## InSbSSe2 [P3m1], -1% uniaxial strain along [11-20]
r2SCAN+rVV10 results
median energy of optical excitations: 3.436 eV

## ordered Cd0.25Zn0.75O [P-4m2], -0.75% biaxial strain in the (001) plane
r2SCAN meta-GGA results
median energy of optical excitations: 5.214 eV
energy difference ΔE with respect to the unstrained lattice: 0.327 meV/atom
average in-plane stress (tensile positive): -0.569 GPa

## ordered AgTe0.25Se0.25S1.5 [P1]
GAM results
median energy of optical excitations: 4.877 eV

## ordered Sr0.5Ca0.5ZrO3 [P4/mmm]
mTASK results
median energy of optical excitations: 10.27 eV

## Ba2SnO2Se2 [P21/m]
r2SCAN meta-GGA results
median energy of optical excitations: 6.209 eV

## yttrium chloride (YCl3) [Pmmn]
DFT-LDA results
median energy of optical excitations: 7.875 eV

## Ba2SH2 [I4/mmm], on the lattice of Ra2SH2
GGA-PBEsol results
median energy of optical excitations: 5.396 eV

## silver pyrosilicate (Ag6Si2O7) [P2/c], +1.5% uniaxial strain along [010]
r2SCAN meta-GGA results
median energy of optical excitations: 5.917 eV
energy difference ΔE with respect to the unstrained lattice: 0.414 meV/atom
uniaxial stress (tension positive): 0.912 GPa

## Al2B6N5P3 [P3m1], +2% uniaxial strain along [1-100], other dimensions held
r2SCAN meta-GGA results
median energy of optical excitations: 7.600 eV
energy difference ΔE with respect to the unstrained lattice: 4.001 meV/atom
uniaxial stress (tension positive): 6.214 GPa

## double perovskite Ba2ZnMoO6
GGA-PBEsol results
median energy of optical excitations: 7.018 eV

## Y2InGa2N5 [I4mm], on the lattice of Sc2InGa2N5
GGA-PBEsol results
median energy of optical excitations: 5.305 eV

## chalcopyrite CuBSe2 [I-42d]
GGA-PBEsol results
median energy of optical excitations: 4.456 eV